* diamond(001) covered by PtPb₄: r2SCAN interfacial energy γ 4.37 J m-2
* ZrSi on CdSe(000-1): r2SCAN interfacial energy γ -0.14 J m-2
* AlSb(001) covered by Er₃Si₅: r2SCAN interfacial energy γ 0.30 J m-2
* 3C-SiC(110) covered by EuSi₂: r2SCAN interfacial energy γ 1.83 J m-2